Computed values

Compound	Symmetry	Case	Functional	Remark	Isotropic ²⁷Al hyperfine coupling a [MHz]	Axial ²⁷Al hyperfine coupling b (A∥ = a + 2b) [MHz]
θ-Al2O3	C2/m	Hf on Al's site next to a vacancy of Al, charge -1, spin 1/2, on the Al site with 4 O at a mean 1.77 Å and the Al site with 6 O at a mean 1.93 Å, about Cs symmetry, nucleus: Al with 6 O at 1.84 to 2.05 Å, 1.89 Å from the atom with the most spin, mean of 2 alike	PBEsol on HSE06 geometries	the isotropic part lacks core polarization	-22.9	0.96
wurtzite AlN	P63mc	Zr on Al's site next to interstitial H, charge -1, spin 1/2, about Cs symmetry, nucleus: Al with 4 N at 1.85 to 1.91 Å, 3.06 Å from the atom with the most spin	PBEsol on HSE06 geometries	the isotropic part lacks core polarization	38.1	0.45